Simulation summary

Task: estimate the PBEsol with a finer k-mesh on r²SCAN+rVV10 geometries result for the Al(111)/w-Al0.67Sc0.33N(0001)/Al(111) capacitor in short circuit (8 cation planes thick, ordered alloy with zigzag chains of the rarer cation, fcc Al strained to fit the film, abrupt single-domain model, with 1 N added for each outermost cation at its top interface, polarized away from the top interface) (remark: not checked against measurements; an electrode reconstructed; an electrode reconstructed in the reference capacitor; includes any change in the interface's reconstruction).
Answer: nitrogen addition energy measured from the stoichiometric interface, with an uncorrected N2 reference at 0 K -2.55 eV per N added

Q: What does DFT-HSE06 give for a Si dangling bond (backed by two Ge and one Si) with added O near the interface of HfO2/SiO2 on Si0.75Ge0.25(001) strained to Si (d = 0.6 Å from interface 4 into Si0.75Ge0.25, lower Si0.75Ge0.25(001)/SiO2 interface) (remark: one site in one model; the site was built around H, so may be tight; a lower structure may be missing; the passivant also bonds to other atoms; not checked against measurements)?
A: The E_pass (vs. O2 molecules, EF at Si0.75Ge0.25 midgap, exothermic if negative) is -4.80 eV and the passivation reaction energy (negative if exothermic) from H2O, releasing H2 (Fermi level at mid-gap of Si0.75Ge0.25) is -2.18 eV.

Q: What does PBE0-D3(BJ)/SMD//B3LYP-D4 with 12 explicit outer waters give for the formation of [Zn(CH4N2O)(H2O)5]²⁺ from [Zn(H2O)6]²⁺ and CH4N2O in aqueous solution with release of H2O (ligand, in any protonation state: urea) (remark: the same calculation in ωB97M-V/SMD missed its lab check; the method's mean absolute error on like measurements is 2.2 log units)?
A: The log10 of the association constant at 25 °C is 0.7.

Q: What does r²SCAN-D4//PBE0-D3(BJ) give for the gas-phase reaction YCp3(NH2Me) → YCp3 + MeNH2 (remark: not checked against measurements)?
A: The ΔH_diss(298 K) of the bond is 83.1 kJ mol⁻¹.

Task: estimate the DFT-PBEsol result for an anatase TiO2 supercell of 8 formula units with 1 W substituting for Ti and 2 N for O (lowest-energy configuration found, relaxed at zero stress, space group Cm, ideal anatase axes a ≤ b, single domain, clamped, 0 K) (remark: the same calculation in r2SCAN+rVV10 missed its lab check).
Answer: average total (electronic + ionic) dielectric constant 49.3, εa(0) 55.7, static εr along b 62.3 and total (ionic + electronic) dielectric constant in the c direction 29.8

Task: estimate the PBEsol + Boltzmann transport with a constant mean free path result for Pd2As (space group P-62m) (r2SCAN structure) (remark: the same calculation in r2SCAN missed its lab check).
Answer: low-field ordinary Hall constant at 295 K for a field applied along the a direction (positive if hole-like) 0.257 ×10⁻¹⁰ m³/C, ordinary Hall coefficient R0 in the low-field limit (T = 295 K, H ∥ c, negative for electrons) 1.11 ×10⁻¹⁰ m³/C and ordinary Hall coefficient R0 in the weak-field limit at 295 K, averaged over directions (negative for electron-like carriers) 0.543 ×10⁻¹⁰ m³/C

Q: What does r²SCAN+rVV10 give for a 2-atom Co cluster on bare NiSi(010), in the setting Pnma, whose b is the shortest axis (lowest-energy motif found, surface reactions not excluded) (remark: may include a change of the surface itself; it reacts with the surface, and a lower structure may well be missing; the thin slab distorts; the surface is metastable, as it has a lower form)?
A: The shortest Co-Co internuclear distance in the cluster is 2.87 angstrom, the shortest distance to a surface Si atom is 2.21 angstrom, the total Bader charge of the cluster is -0.34 e, the cluster net spin magnetic moment from Hirshfeld analysis is 2.6 μB and the metal–support adhesion energy of the whole cluster, with the free cluster held in its adsorbed shape (positive if bound) is 8.73 eV.

Task: estimate the ωB97M-V/SMD//B3LYP-D4 with no outer waters result for aqueous-phase [Cu(NO3)(H2O)3] (tetrahedral, singlet, ligand bound by 1 O; ligand, in any protonation state: nitrate).
Answer: Cu IAO atomic charge 0.75 e, intrinsic atomic orbital (IAO) charge of the NO3 ligand -0.88 e, average IAO charge per water ligand 0.04 e and highest IAO charge on any H atom 0.431 e

Q: What does LDA + Kubo-Greenwood on PBEsol geometries give for randomly placed Si atoms on Ta sites in cubic TaN (space group Fm-3m, cubic) (mean over directions with stationary atoms, defect-to-lattice-site ratio 12.0:100, or 24% of the tantalum positions) (remark: not checked against measurements; the perfect host distorts too; part may come from the host's own distortion; many defects may have changed form on relaxing)?
A: The electrical resistivity in the T → 0 limit is 210 micro-ohm cm and the concentration-normalised residual resistivity of the defects is 17 μΩ cm per % of sites.

Q: What does DFT-HSE06 give for interstitial N in wurtzite GaN (space group P63mc) (charge +2, spin 1/2, about C1 symmetry, nucleus: Ga with 4 N at 1.92 to 1.95 Å, 5.38 Å from the atom with the most spin)?
A: The ⁶⁹Ga quadrupole coupling constant is -10.4 MHz, the EFG asymmetry parameter η is 0.65, the site spin magnetisation (Voronoi-cell integration) is 0.002 electrons, the p-orbital spin population in the atom's PAW sphere is 0.001 electrons and the integrated d spin density inside the atomic PAW sphere is 0.001 electrons.

Task: estimate the rev-vdW-DF2 result for CH2CHCH adsorbed on Mo(110) already carrying 9.1 O adatoms per square nanometre (surface cell area 1.75 nm²).
Answer: shortest adsorbate-to-substrate C–Mo bond distance 2.17 angstrom, longest carbon-hydrogen bond length in the adsorbate 1.11 angstrom and max. C-C bond length (adsorbate) 1.49 angstrom

Q: What does CCSD(T)//ωB97X-D3(BJ) give for gaseous MoO3 (name: molybdenum trioxide) (remark: not checked against measurements)?
A: The vertical first electron affinity is 2.85 eV, the adiabatic electron affinity is 3.13 eV and the negative-ion vertical detachment energy is 3.23 eV.

Q: What does ωB97M-V//ωB97X-D3(BJ) give for the gas-phase dissociation Mo(vinyl)F5⁻ → Mo(vinyl)F4⁻ + F (remark: not checked against measurements)?
A: The D(0 K) is 3.91 eV.

Q: What does optB88-vdW//rev-vdW-DF2 give for the reaction SiF2I2* → SiF2I* + I* on Ru/Si-terminated CsCl-type RuSi(110) (remark: the same calculation in rev-vdW-DF2 missed its lab check; it probably has a faster way to split)?
A: The transition-state energy referenced to the vapour-phase reactant is -0.70 eV.

Q: What does transition-state theory on r²SCAN+rVV10 give for the reaction Si-N + NH3 → Si-NH2 + H-N of one molecule with one Si-N bond in silicon-rich amorphous SiN:H network in which H makes up 13% of the atoms (Si52N56H16 cell) (one representative bond, length 1.71 Å, reacting Si center with 1 H and 3 N neighbors, departing N with 3 Si at 115° and 118° relative to the bond) (remark: not checked against measurements; the glass is a bond-switching model; other bonds change too; the attacked bond doesn't fully break; includes a lasting rearrangement of the glass; no tunnelling or back reaction)?
A: The log10 of the rate in s⁻¹, normalized per bond, at the equilibrium gas loading for 1 bar and 400 °C is -18.5 and the log10 of the rate in s⁻¹, normalized per bond, at the equilibrium gas loading for 1 bar and 900 °C is -8.5.

Q: What does r²SCAN-D4//PBE0-D3(BJ) give for the gas-phase reaction Al(iBu)3 + H2O → Al(iBu)2(OH) + isobutane (remark: not checked against measurements)?
A: The ΔrH(298 K) is -149.1 kJ mol⁻¹.

Q: What does HSE06 on r²SCAN geometries give for an O atom (bonded to 3 In; 3.08 Å from the defect) at an O vacancy holding one H (charge -1; as H on metal; the missing O was bonded to 1 In and 2 Ga; nearest metals Ga at 1.7 Å, Ga at 1.9 Å, In at 2.0 Å, In at 3.2 Å and Ga at 3.2 Å) in non-crystalline In-Ga oxide of metal composition In:Ga = 3:1 (remark: such values missed their lab check; a learned potential made the glass; it may ionize in a larger cell; metals trap two of the electrons, and in HSE06 such forms are almost never as stable as charge +1)?
A: The ¹⁷O quadrupole coupling constant (C_Q) is 5.56 MHz.

Q: What does harmonic transition-state theory on optB88-vdW//rev-vdW-DF2 give for SiClF2_ad → SiClF_ad + F_ad on TiSi2(021) (C49 phase, Si termination, axes b > c > a) (remark: the same calculation in rev-vdW-DF2 missed its lab check on barriers)?
A: The log₁₀ of the forward rate constant kf (s⁻¹) at 200 °C is 5.4, the log₁₀ of the forward rate constant kf (s⁻¹) at 300 °C is 6.7, the log₁₀ of the forward rate constant kf (s⁻¹) at 400 °C is 7.5 and the log10 of the backward rate constant in site⁻¹ s⁻¹ at 300 °C and unit coverages is 7.6.

Task: estimate the rev-vdW-DF2//r²SCAN+rVV10 result for the etch step *RuOCl2 + *Cl → RuOCl3(g) (the Ru is an adatom, and takes Cl from the terrace) on Ru(0001) with 4.0 Cl/nm² on the terrace (1.01 nm² surface cell) (remark: not checked against measurements).
Answer: reaction energy to the adsorbed products, before desorption 0.41 eV and E_rxn to the adsorbed product (lowest-energy configuration found) -0.04 eV

Q: What does HSE06 (relaxed in HSE06) give for interstitial molecular N2 in amorphous gallium zinc oxide (Ga:Zn = 1:5) (located by a void, where at net charge 0 it sits as N2 in molecular form, one N free of metal bonds and the other forming a 2.37 Å Zn–N bond, electron chemical potential at the CBM, referred to gaseous N2) (remark: a learned potential made the glass; not checked against measurements; without dispersion; one site in one model)?
A: The formation energy in charge state 0 is 1.71 eV.

Q: What does PBE0-D3(BJ) give for gaseous B(CF3)Cl2?
A: The dipole moment is 1.55 D, the HOMO level is -9.76 eV, the theoretical E_LUMO − E_HOMO is 7.28 eV, the zero-point energy (ZPE) is 55.2 kJ mol⁻¹, the S°(298 K) is 365 J/(mol K) and the harmonic wavenumber of the most intense infrared absorption is 1045 cm-1.

Q: What does CCSD(T)//ωB97X-D3(BJ) give for the gas-phase dissociative electron attachment e⁻ + WH2F4 → WHF4 + H⁻ (remark: not checked against measurements)?
A: The Eth (thermochemical, 0 K) is 1.36 eV.

Q: What does DD-PBE0 on HSE06 geometries give for an oxygen self-interstitial in bixbyite In2O3 (q = -1, S = 1/2, approximately C1 symmetry) (remark: this charge is never the stable one)?
A: The total spin population on the In atoms is -0.01 electrons and the total spin population on the O atoms is 1.01 electrons.

Task: estimate the r²SCAN on r²SCAN+rVV10 geometries result for a surface Ir atom (bonded to O and 9 Ir, and to In of the adsorbate; 1.2 Å below the adsorbate-free surface's top heavy atom; one of 3 alike) beside reacted InMe3 (split into CH3In (on Ir) and 2 × CH3 (on Ir)) on Ir(111) surface with a 1/4 ML (2×2) oxygen overlayer in fcc hollow sites (adsorbate coverage of 0.98 per nm²) (remark: other products may be lower).
Answer: initial-state Bader charge of Ir (no core hole) 0.06 e and Bader charge on Ir in the core-hole state, including the charge of the hole -0.08 e